formula	space group	case	functional	result	experiment
rock-salt TiN	Fm-3m	+3% shear strain between [001] and [110]	PET-MAD-S 1.6 (machine-learned potential)	lowest optical phonon at the zone centre (negative if imaginary) 534.4 cm⁻¹	-
ordered Zn0.5Hg0.5I2	No. 115	-1.6% uniaxial strain along [100]	DFT-LDA	energy relative to the unstrained cell 0.986 meV/atom; uniaxial stress, positive in tension -0.566 GPa	-
B2 TlCl	-	-	B3PW91	calculated smallest direct gap 2.979 eV	smallest direct gap = 3.41 eV (CsCl structure, 4.2 K, X6+ to X6-)
Ge4SnC3	P3m1	-	GGA-PBE	lattice constant a 3.514 Å; lattice constant c 12.12 Å; density 5.704 g/cm³; mean distance to the nearest neighbour 1.997 Å; shortest distance from Sn to its first shell of neighbours 2.184 Å; longest distance from Sn to its first shell of neighbours 2.184 Å	-